W3O8(SO4) (No. 14) | HSE06+D3 | heat of formation: -1.81 eV per atom
Sc3Zr6Hg4B16 (No. 12) | r2SCAN meta-GGA | heat of formation: -0.87 eV per atom
ordered Mg0.75Zn0.25O (No. 139) | r2SCAN meta-GGA | heat of formation: -2.64 eV per atom
RbScZr2O2N2 (No. 160) | r2SCAN meta-GGA | heat of formation: -2.40 eV per atom
CdSn2F9 (No. 2) | HSEsol | heat of formation: -2.51 eV per atom
Li17MnN6 (Pmmm) | r2SCAN meta-GGA | heat of formation: -0.44 eV per atom
Ac2GaN3 (Cmc21) | r2SCAN+rVV10 | heat of formation: -1.12 eV per atom
SrRuSi2 (No. 63) | r2SCAN meta-GGA | heat of formation: -0.59 eV per atom
Y4RhSn4 (No. 12) | r2SCAN meta-GGA | heat of formation: -0.88 eV per atom
MgAl2S4 (No. 91) | r2SCAN+rVV10 | heat of formation: -1.39 eV per atom
Fe3(BO3)2 (No. 58) | HSE06 hybrid DFT | heat of formation: -2.02 eV per atom
K2PtO2 (I4/mmm) | r2SCAN+rVV10 | heat of formation: -1.19 eV per atom
Mn2FeOs2Ir (C2/m) | r2SCAN meta-GGA | heat of formation: -0.12 eV per atom
GaAsO4 (No. 20) | r2SCAN+rVV10 | heat of formation: -1.67 eV per atom; vs expt.: GaAsO4 (P3121): formation enthalpy = -240.6 kcal/mol, or -1.739 eV/atom (298 K)
alpha-B6O | r2SCAN meta-GGA | heat of formation: -0.75 eV per atom
(C16H17ONSe)(C16H17O2N) (P1) | r2SCAN+D4 | heat of formation: -0.09 eV per atom
Mg3CdBeTe5 (P21) | r2SCAN+rVV10 | heat of formation: -0.79 eV per atom
Tm2Pt2O7 (No. 227) | r2SCAN+rVV10 | heat of formation: -2.35 eV per atom
BaLa5Ni4B4ON5 (No. 123) | r2SCAN+rVV10 | heat of formation: -1.29 eV per atom
AlCr2O5 (No. 63) | r2SCAN meta-GGA | heat of formation: -2.54 eV per atom
MgTi3C2N2 (No. 166) | r2SCAN meta-GGA | heat of formation: -1.26 eV per atom
TlSr16Hf7O32 (No. 10) | r2SCAN meta-GGA | heat of formation: -3.25 eV per atom
FeNb2O3 (P4/mmm) | DFT (PBEsol) | heat of formation: -1.81 eV per atom
Rh4Pd2Be5 (No. 139) | r2SCAN meta-GGA | heat of formation: -0.58 eV per atom
BaTa2O6 (No. 193) | r2SCAN meta-GGA | heat of formation: -3.27 eV per atom
WTeSe (No. 186) | r2SCAN+rVV10 | heat of formation: -0.31 eV per atom
Ni20Zn2GaB6 (No. 225) | r2SCAN meta-GGA | heat of formation: -0.28 eV per atom
Ba2CoSbO6 (No. 38) | r2SCAN+U | heat of formation: -2.24 eV per atom
UReB4 (No. 10) | r2SCAN meta-GGA | heat of formation: -0.50 eV per atom
TeSe2 (P-3m1) | r2SCAN+rVV10 | heat of formation: 0.00 eV per atom
PbMg15Te16 (I-43m) | r2SCAN meta-GGA | heat of formation: -1.00 eV per atom
Hf4Ta12InSe7 (No. 99) | r2SCAN+rVV10 | heat of formation: -0.60 eV per atom